| Compound | Case | Functional | H-C internuclear distance across the new bond in the optimized product structure [angstrom] |
|---|---|---|---|
| diamond(001)-2x1, H-covered except at the site | reaction SiH3* → SiH2* + H* (decomposition of an adsorbed fragment; the group's H moves to a surface C atom that is bonded to its site) at the two atoms of one dimer (C-SiH3 and bare C), 1.01 nm² simulation cell | r²SCAN+rVV10 | 1.10 |